Formula & Symmetry & Case & lab value & Functional & Remark & Result \\
\hline
Sc2ZrCoCu2Al3 & Amm2 & - & - & PBEsol & - & mean density of states in a window of roughly ±0.2 eV centred on E$_F$ 0.974 states/eV per atom; Hill shear modulus 42.33 GPa; modulus of elasticity (Hill average) 113.3 GPa; ν$_{VRH}$ 0.338; polycrystalline longitudinal sound velocity 5.783 km/s; transverse acoustic velocity v$_T$ in polycrystalline form 2.861 km/s \\
As$_3$B$_7$P$_2$Sb$_2$ & No. 160 & Ge atom occupying a P lattice site (Ge$_{P}$) (site 1 of 2), 1/6 substitution & - & HSE06 & - & calculated max. energy gap near E$_F$ 1.063 eV; calculated highest occupied to lowest unoccupied eigenvalue gap 0.000 eV \\
B$_4$Nb$_3$V & No. 8 & - & - & PBEsol & - & formation energy -0.82 eV per atom \\
RhSn$_4$(110) & No. 68 & 5.5 Å thick film & - & HSE06 & - & mean density of states in a window of roughly ±0.2 eV centred on E$_F$ 0.345 states/eV per atom \\
Ir$_2$O$_6$Y(11$\bar{2}$0) & No. 162 & 10.4 Å thick film & - & PBEsol & not the ground state; doubtful: the cells may differ in a second way, such as a distortion that only some of them made, so their differences needn't come from the stated change & largest atomic spin magnetic moment 0.000 μ_B \\
CdHgSe$_3$TeZn$_2$ & No. 8 & - & - & Stillinger-Weber (force field) & - & transverse acoustic velocity v$_T$ in polycrystalline form 2.059 km/s; Debye temperature (elastic) 229.3 K \\
AgCu$_4$(110) & No. 129 & 7.6 Å thick film & - & PBEsol & - & surface energy σ 1.54 J m⁻² \\
C$_2$GaGeMo$_4$ & No. 187 & - & - & r²SCAN & - & calculated band gap 0.00 eV \\
Ca$_2$HfIr$_3$ & No. 194 & - & - & r²SCAN & - & mean density of states in a window of roughly ±0.4 eV centred on E$_F$ 0.598 states/eV per atom \\
S$_2$SeTe$_5$W$_4$ & No. 8 & - & - & rev-vdW-DF2 & - & orientationally averaged effective hole mass (harmonic average) 1.856 m_0; W$_4$Se$_3$Te$_5$–W$_4$S$_3$Te$_5$ mixing energy (Cm endmembers as reference) 1.233 meV per atom \\
Pd$_4$S & No. 114 & - & density = 10.27 g/cm³ (single crystal, 298 K), a = 5.115, c = 5.59 Å (tetragonal, Pd4Se type) & r²SCAN & - & D$_{calc}$ 10.17 g/cm3; average nearest-neighbor distance 2.343 Å; unit-cell edge length a 5.154 Å; cell parameter along the c axis 5.626 Å; average distance from S to its 8 nearest neighbors 2.418 Å \\
Rb7KH2Cl2Br4 & Cm & - & - & PBEsol & - & formation energy -1.46 eV per atom \\
CdHgMgTe$_3$ & No. 115 & - & - & HSE06 & - & calculated max. energy gap near E$_F$ 1.356 eV; calculated highest occupied to lowest unoccupied eigenvalue gap 1.356 eV \\
C$_5$Si$_4$Ti & No. 82 & neutral antisite Si on the C sublattice (Si$_{C}$) (next to 4 Si), pure-element reservoirs, 40-atom supercell & - & r²SCAN+D3(BJ) & - & formation energy E$_f$ 3.14 eV \\
AlRu$_4$Ti$_3$ & No. 47 & neutral Ti vacancy (V$_{Ti}$) (14-fold site), pure-element reservoirs, 32-atom supercell & - & r²SCAN+SOC & - & formation energy E$_f$ 5.13 eV \\
Sn$_2$SrZn & No. 11 & - & - & HSE06 & doubtful: it includes the strain energy of another functional's geometry & formation energy -0.43 eV per atom \\